{"compound": "•Si≡O3 defect near the interface of SiO₂ on Si-strained Si₀.₇₅Ge₀.₂₅(110)", "system": "4.3 Å into the amorphous SiO2 from interface 2, total charge 0, reaction: Si• + NH3 → Si-NH2 + H", "method": "HISS", "remark": "one path at one site in one model; the bonds that change differ from those named; an end point may not be fully relaxed; the products have a lower arrangement; not checked against measurements", "reverse barrier [eV]": 0.54}
{"compound": "anatase TiO2 with 1 In for Ti and 1 F for O in 8 formula units", "system": "lowest arrangement found, stress-free, space group Cmm2, the ideal anatase cell's axes a ≤ b", "method": "DFT (PBEsol)", "remark": "the same calculation in PBEsol on the r2SCAN+rVV10 structure missed its lab check", "optical permittivity along a": 5.81, "optical permittivity along b": 6.33, "optical permittivity along c": 5.82}
{"compound": "body-centered cubic Nb", "system": "r2SCAN structure", "method": "DFT (PBEsol)", "ballistic conductance per area (across the (001) plane) [×10¹⁵ S/m²]": 1.95, "ballistic conductance per area (across the (110) plane) [×10¹⁵ S/m²]": 1.89, "ballistic conductance per area (across the (111) plane) [×10¹⁵ S/m²]": 1.89}
{"compound": "Si(111) capped by a monolayer of H, one on each topmost Si", "system": "etch step (*Si)SiCl3 + Cl(g) → *Si• + SiCl4(g) (Cl• breaking the last Si-Si back bond), 1.15 nm² cell", "method": "HSE06-D3(BJ)//r2SCAN+rVV10", "remark": "this method missed its lab check on barriers; a barrierless path may exist; a lower path may exist; its electronic state is in doubt; semilocal DFT tends to lower or remove radicals' barriers; the saddle covers only part of the step; the saddle may be that of another motion; without the halogen atom's spin-orbit coupling", "transition-state energy (relative to the separated reactants) [eV]": -0.20}
{"compound": "cubic Ta", "space_group": "Im3̄m, cubic", "system": "migration of the tantalum vacancy, self-diffusion", "method": "DFT (r2SCAN)", "remark": "not checked against measurements", "migration barrier (in all three dimensions) [eV]": 0.79}
{"compound": "aqueous cleavage of the Si-B bond of Si(OH)3-BH3⁻ (a cluster model of boron-doped silicon) by HF2⁻", "system": "3 further explicit waters, etchant at 1 mol/L, direct path with no adduct", "method": "ωB97M-V/C-PCM//B3LYP-D4", "remark": "this method missed its lab check; continuum solvation is poor at so high a charge", "Gibbs energy barrier at 25 °C (largest rise from the reactants or any minimum reached first) [kJ/mol]": 113.4, "log10 of the Eyring rate per bond in s⁻¹ (25 °C, 1 mol/L of etchant)": -7.1}
{"compound": "a-InGaZnO (In:Ga:Zn = 4:2:3)", "system": "O atom (bonded to 1 In, 1 Ga and 1 Zn; to 2 In, 1 Ga and 1 Zn without the defect; 2.70 Å from the defect) at an O vacancy holding one H (charge -1; as H on metal; the missing O was bonded to 2 In and 2 Zn; nearest metals In at 2.1 Å, Zn at 2.2 Å, Zn at 2.3 Å, In at 2.4 Å and In at 2.8 Å)", "method": "DFT (r2SCAN)", "remark": "not checked against measurements; a learned potential made the glass; it may ionize in a larger cell; metals trap two of the electrons, and in HSE06 such forms are almost never as stable as charge +1; without the cell's charged background, about 0.2 eV higher per unit of positive charge; with the core hole its sign may differ", "initial-state O 1s binding-energy shift (relative to its element's mean in the defect-free film) [eV]": 0.30, "initial-state O 1s binding-energy shift (relative to the same atom without the defect) [eV]": -0.12}
{"compound": "a single Cl adatom on bare α-Al2O3(0001)", "method": "r2SCAN+rVV10", "remark": "this method missed its lab check on barriers; may depend on the cell and k-mesh", "hopping diffusion barrier in the easiest direction [eV]": 1.012}
{"compound": "pair of neutral B and Ti atoms in vacuum", "system": "lowest electronic state found, relative to the separate atoms", "method": "scalar-relativistic Hartree-Fock", "remark": "not checked against measurements", "interaction energy (0.8 Å apart) [eV]": 59.86, "interaction energy (0.9 Å apart) [eV]": 35.51, "interaction energy (1 Å apart) [eV]": 22.08, "interaction energy (1.1 Å apart) [eV]": 14.37, "interaction energy (1.2 Å apart) [eV]": 9.568, "interaction energy (1.3 Å apart) [eV]": 6.714}
{"compound": "cubic RhSi", "space_group": "P2₁3, cubic", "system": "randomly placed Si vacancies, 6.2 per 100 lattice sites, or 12% of the Si sites", "method": "r2SCAN on PBEsol geometries", "rough share of the projected density of states at the Fermi level (on Si) [%]": 10, "rough share of the projected density of states at the Fermi level (on Rh) [%]": 90}
{"compound": "bare W(110)", "system": "surface W atom (bonded to H and 10 W, and to 2 C of the adsorbate; 0.1 Å above the adsorbate-free surface's top heavy atom) beside reacted acetic acid (split into C2H4O (on W) and O (on W)), coverage 0.88 per nm²", "method": "RPBE ΔSCF on r2SCAN+rVV10 geometries", "remark": "its lab check passed, but had no case like this; other products may be lower", "core-level W 4f7/2 binding energy (from the Fermi level, calibrated to one measured line) [eV]": 31.26, "core-level W 4f7/2 binding-energy shift (relative to the substrate's own line) [eV]": -0.13}
{"compound": "Al substituting for N in a stack of amorphous HfO₂ sandwiched between TiN(001) electrodes", "system": "2.6 Å from the electrode's outer plane at interface 1, at a site bonded to 5 Ti, 8.6×10¹³ per cm²", "method": "hybrid DFT (HSE06)", "remark": "one site in one model; the defect moves or rebonds away from this site; includes a wider rearrangement of the stack; only its sign was checked against measurements", "shift of the electron barrier (positive if the effective work function rises) [eV]": -0.08}
{"compound": "C", "space_group": "Fd-3m", "system": "interstitial Ag", "method": "hybrid DFT (HSE06)", "remark": "a lower state may be missing; not converged with the cell's size; this method missed its lab check on levels", "zero phonon line (electron capture at charge +1) [eV]": 3.13, "relaxation energy (electron capture at charge +1) [eV]": 0.73, "mean phonon energy (electron capture at charge +1) [meV]": 58, "lower bound on the Huang Rhys factor (electron capture at charge +1)": 12.5, "classical barrier to nonradiative capture (electron capture at charge +1) [eV]": 1.97, "emission peak if radiative (electron capture at charge +1) [eV]": 2.40}
{"compound": "a shorted capacitor of wurtzite AlN (0001) between Al(111) electrodes", "system": "8 cation planes thick, fcc Al strained to fit the film, abrupt single-domain model, polarized from bottom to top, with one N moved from the film's outermost layer into the electrode at the top interface, one per 58 Å², neutral cell", "method": "PBEsol with a finer k-mesh on r2SCAN+rVV10 geometries", "remark": "not checked against measurements; an electrode reconstructed", "energy to move that N into the electrode [eV]": 3.23}
{"compound": "the gas-phase dissociative ionization e⁻ + SiH2FCl → SiHFCl⁺ + H + 2 e⁻", "method": "r2SCAN-D4//ωB97X-D3(BJ)", "remark": "not checked against measurements", "thermochemical threshold energy at 0 K [eV]": 11.96}
{"compound": "bare anatase TiO2(101)", "system": "ordered monolayer of the phosphonic acid C18H39O3P (R-PO(OH)2 → RPO3H* + H*, R = octadecyl, H* on a surface anion), 2.58 molecules per nm², 1 per cell", "method": "rev-vdW-DF2", "remark": "this kind of calculation missed its lab check; such changes were mostly too negative", "change in work function on coating (the step in the vacuum level, with no band bending) [eV]": -1.35}
{"compound": "dissociative electron attachment to gas-phase SnH₂(SiH₃) yielding SnH(SiH₃)⁻ + H", "method": "CCSD(T)//ωB97X-D3(BJ)", "remark": "not checked against measurements", "thermochemical threshold energy at 0 K [eV]": 0.54}
{"compound": "an isolated pair of neutral N and Tc atoms", "system": "lowest electronic state found", "method": "scalar-relativistic r2SCAN", "energy of the next electron configuration found above the lowest (0.15 Å apart) [eV]": 0.17, "energy of the next electron configuration found above the lowest (0.8 Å apart) [eV]": 0.69, "energy of the next electron configuration found above the lowest (0.9 Å apart) [eV]": 0.14, "energy of the next electron configuration found above the lowest (1 Å apart) [eV]": 0.27, "energy of the next electron configuration found above the lowest (1.1 Å apart) [eV]": 0.59, "energy of the next electron configuration found above the lowest (1.2 Å apart) [eV]": 0.33}
{"compound": "Sc-alloyed AlN in the layered hexagonal phase (layers held flat, 41.7% Sc on cation sites, ordered in full columns along c)", "system": "stress-free, Al28Sc20N48 cell", "method": "HSE06 on r2SCAN+rVV10 geometries", "remark": "this method missed its lab check", "calculated band gap (counting any defect levels) [eV]": 2.3}
{"compound": "amorphous Si3N4 with 4.3 NH2 and 4.3 NH per nm²", "system": "O atom (bonded to O, and to Si of the surface) of intact adsorbed O3, coverage 0.86 per nm²", "method": "r2SCAN on r2SCAN+rVV10 geometries", "remark": "one small patch, and a learned potential made the glass; the surface is metastable, as it has a lower form; at best metastable, as a reacted form is lower", "Bader charge of O (ground state) [e]": -0.69}
{"compound": "gas-phase reaction Si(CH3)3(OCH3) + cyclo[OSiH2OSiH2OSiH2OSiH2] → Si(CH3)3(OSiH2OSiH2OSiH2OSiH2OCH3)", "system": "second reactant: a molecular model of a siloxane ring of four Si; surface modeled: silica", "method": "ωB97M-V//ωB97X-D3(BJ)", "remark": "not checked against measurements", "reaction enthalpy at 298 K [kJ/mol]": -30.4, "Gibbs energy of reaction at 100 °C and 1 bar [kJ/mol]": 36.1, "Gibbs energy of reaction at 200 °C and 1 bar [kJ/mol]": 54.5, "Gibbs energy of reaction at 300 °C and 1 bar [kJ/mol]": 72.9, "Gibbs energy of reaction at 400 °C and 1 bar [kJ/mol]": 91.1}
{"compound": "gas-phase dissociative ionization e⁻ + InH2(iPr) → InH2 + iPr⁺ + 2 e⁻", "method": "r2SCAN-D4//ωB97X-D3(BJ)", "remark": "not checked against measurements", "thermochemical threshold energy at 0 K [eV]": 9.41}
{"compound": "reaction intermediate for Si–Ge bond cleavage by OH⁻ in the SiGe cluster model Si(SiH₃)₂(OH)-GeH₃ in aqueous solution", "system": "3 further explicit waters, etchant at 1 mol/L, direct path with no adduct; at this point: with the bond broken and a new group on the center", "method": "ωB97M-V/SMD//B3LYP-D4", "intrinsic atomic orbital charge on the central Si [e]": 1.06, "intrinsic atomic orbital charge on the leaving Ge [e]": -0.36}
{"compound": "H-saturated Si(001)-(2×1) surface", "system": "reaction GeH3SiH3(g) + H* → SiH3* + GeH4(g) (exchange with a surface group; the two bonds swap partners) at a surface Ge atom next to Ge, 2.36 nm² cell", "method": "HSE06-D3(BJ)//r2SCAN+rVV10 with a ωB97M-V cluster correction", "remark": "not checked against measurements", "activation barrier (from the adsorbed state) [eV]": 2.65, "transition-state energy (relative to the separated reactants) [eV]": 2.16, "reverse barrier (from the adsorbed products) [eV]": 2.74, "overall barrier (largest rise from any state to a later one, desorption included) [eV]": 2.65}